Calculated properties

[ωB97M-V//PBE0-D3(BJ)] gas-phase reaction TaBr5 + H2 → TaHBr4 + HBr (remark: not checked against measurements): reaction enthalpy at 298 K = 96.5 kJ/mol, Gibbs energy of reaction at 298 K and 1 bar = 85 kJ/mol, Gibbs energy of reaction at 500 K and 1 bar = 77 kJ/mol, Gibbs energy of reaction at 700 K and 1 bar = 70 kJ/mol
[r²SCAN-D4//PBE0-D3(BJ)] gas-phase reaction TiH(OMe)3 → Ti(OMe)2 + MeOH (remark: not checked against measurements): reaction enthalpy at 298 K = 290.1 kJ/mol
[PBE0-D3(BJ)//ωB97X-D3(BJ)] TiCl4 + BH3 → TiHCl3 + BH2Cl (gas-phase ligand exchange) (remark: not checked against measurements): reaction enthalpy at 298 K = 71.9 kJ/mol
[ωB97M-V//ωB97X-D3(BJ)] gas-phase oxidative addition NbCp(CO)3 + H2 → NbH2Cp(CO)3 (remark: this method missed its lab check on transition metals' reaction enthalpies): reaction enthalpy at 298 K = -91.6 kJ/mol, Gibbs energy of reaction at 100 °C and 1 bar = -46.5 kJ/mol, Gibbs energy of reaction at 200 °C and 1 bar = -34.1 kJ/mol, Gibbs energy of reaction at 300 °C and 1 bar = -21.7 kJ/mol, Gibbs energy of reaction at 400 °C and 1 bar = -9.4 kJ/mol